Simulation summary

Task: estimate the PBEsol result for the (100) surface of Pt4CuGa [C2/m] (16.5 Å film).
Answer: calculated band gap 0.00 eV

Task: estimate the EAM (force field) result for PtPd<sub>5</sub>Ag<sub>4</sub> [P4/mmm] (remark: without LO-TO splitting).
Answer: highest Γ-point phonon frequency 195 cm^-1

Task: estimate the vdW-DF3-opt2 result for La<sub>2</sub>Cu<sub>3</sub>Ge [Fmmm].
Answer: density of states within about 0.4 eV of the Fermi energy 0.683 states/eV per atom

Task: estimate the PBEsol result for the (11-20) face of KGeVCl<sub>6</sub> [P312] (film thickness 9.8 Å).
Answer: workfunction 5.25 eV

Q: What does PBEsol give for a neutral missing Se atom (VSe) in Sc<sub>4</sub>AuSeS<sub>2</sub> [P2/m] (32-atom cell, μ<sub>i</sub> = μ<sub>i</sub>(pure element))?
A: The formation energy is 3.67 eV.

Task: estimate the SevenNet-0 (machine-learned potential) result for a neutral missing S atom (VS) (site 4 of 4) in PbSnS<sub>2</sub> [C2/m] (48-atom cell, μ<sub>i</sub> = μ<sub>i</sub>(pure element)).
Answer: formation energy 0.78 eV

Q: What does HSE06 give for the (100) face of CsK<sub>2</sub>OsO<sub>4</sub> [I-4m2] (film thickness 6.4 Å)?
A: The calculated band gap is 1.52 eV.

Q: What does PBEsol give for a neutral missing Ni atom (VNi) (site 1 of 3) in Y<sub>2</sub>Ni<sub>4</sub>GeAs<sub>3</sub> [P-4m2] (30-atom cell, μ<sub>i</sub> = μ<sub>i</sub>(pure element))?
A: The formation energy is 0.83 eV.

Q: What does PBEsol give for a neutral Al-on-Y antisite (AlY) in YScInAl [F-43m] (32-atom cell, μ<sub>i</sub> = μ<sub>i</sub>(pure element))?
A: The formation energy is 1.10 eV.

Q: What does PET-OMAD-S (machine-learned potential) give for ScRhCu<sub>2</sub> [I4/mmm]?
A: The arithmetic mean of the Voigt and Reuss shear moduli is 56.38 GPa, the E<sub>VRH</sub> is 149.4 GPa, the elastic stiffness coefficient c<sub>11</sub> is 191.9 GPa, the elastic stiffness coefficient c<sub>12</sub> is 135.2 GPa, the elastic stiffness coefficient c<sub>13</sub> is 106.1 GPa and the elastic stiffness coefficient c<sub>33</sub> is 200.5 GPa.

Q: What does WC give for SrLaCuTe<sub>3</sub> [Cmcm]?
A: The calculated largest E<sub>g</sub> near the Fermi energy is 0.740 eV and the calculated ε(lowest unoccupied) − ε(highest occupied) is 0.740 eV.

Q: What does r2SCAN+rVV10 give for the (110) surface of Zr5In3 [Fmmm] (12.7 Å film)?
A: The density of states within about 0.2 eV of the Fermi energy is 1.103 states/eV per atom.

Task: estimate the optPBE-vdW result for a neutral Ru-on-Li antisite (RuLi) in LiCa<sub>2</sub>RuO<sub>6</sub> [P2<sub>1</sub>/c] (40-atom cell, μ<sub>i</sub> = μ<sub>i</sub>(pure element)) (remark: doubtful: it includes the strain energy of another functional's geometry).
Answer: formation energy 0.18 eV

Task: estimate the r2SCAN result for a Ga-on-Sb substitution (GaSb) in Pd<sub>6</sub>Ge<sub>2</sub>Sb [P31m] (site fraction 1/6).
Answer: density of states within about 0.4 eV of the Fermi energy 0.195 states/eV per atom

Q: What does AM05 give for CaCu<sub>2</sub>Si [P6<sub>3</sub>/mmc] (remark: doubtful)?
A: The density of states within about 0.4 eV of the Fermi energy is 0.343 states/eV per atom.

Q: What does BEEF-vdW give for Ag<sub>2</sub>Cu [Fmmm] (remark: doubtful: it includes the strain energy of another functional's geometry)?
A: The E<sub>form</sub> is 0.08 eV/atom.

Task: estimate the r2SCAN result for SrCa<sub>3</sub>Se<sub>4</sub> [Imma].
Answer: E<sub>form</sub> -2.32 eV/atom

Q: What does LDA give for a nanosheet of nickel disulphide?
A: The E<sub>vac</sub> − E<sub>CBM</sub> is 4.74 eV.

Task: estimate the r2SCAN+rVV10 result for the (110) face of HfTa<sub>2</sub>Mn<sub>3</sub> [P4/mmm] (film thickness 6.5 Å).
Answer: workfunction 4.66 eV

Q: What does PBEsol give for a Cu-on-Pt substitution (CuPt) in Sc<sub>4</sub>PtAu<sub>2</sub>Zn [R-3m] (site fraction 1/4)?
A: The density of states within about 0.4 eV of the Fermi energy is 0.765 states/eV per atom.

Q: What does PBEsol give for LaAuZn2Ge [I4mm]?
A: The density of states within about 0.4 eV of the Fermi energy is 0.389 states/eV per atom.

Q: What does HSE06 give for Ca<sub>2</sub>Cu<sub>4</sub>PtGe<sub>3</sub> [P-4m2]?
A: The density of states within about 0.4 eV of the Fermi energy is 0.302 states/eV per atom.

Q: What does r2SCAN give for a (110)-oriented film of V<sub>5</sub>Cr<sub>3</sub> (t ≈ 8 Å, outermost Cr atoms replaced with Ti) (remark: doubtful)?
A: The density of states within about 0.2 eV of the Fermi energy is 1.277 states/eV per atom.

Q: What does r2SCAN give for a neutral Ga-on-As antisite (GaAs) (site 2 of 3) in In<sub>4</sub>Ga<sub>2</sub>As<sub>3</sub>Sb<sub>3</sub> [Pm] (supercell of 24 atoms)?
A: The density of states within about 0.4 eV of the Fermi energy is 0.180 states/eV per atom.